{"formula": "AlB3Sb4", "sg": "R3m", "xc": "SCAN", "density of states N(E) averaged over approximately EF ± 0.2 eV [states/eV per atom]": 0.091}
{"formula": "Cs2Ag2HfS4", "sg": "C222", "case": "on the lattice of Cs2Na2HfS4", "xc": "GW (G0W0 from HSE06)", "computed VBM–CBM gap [eV]": 3.31}
{"formula": "Sn3Ge2Si7", "sg": "P3m1", "case": "-1% biaxial strain in the (11-20) plane", "xc": "r²SCAN", "volume [Å^3/atom]": 23.6}
{"formula": "Al3In3P2As3Sb", "sg": "Pmm2", "xc": "HSEsol", "computed VBM–CBM gap [eV]": 1.20}